First-principles data

We ran r²SCAN on Sn$_2$InRu (Cmcm, orthorhombic) and found that its DOS at E$_F$ is 0.44 per eV per atom.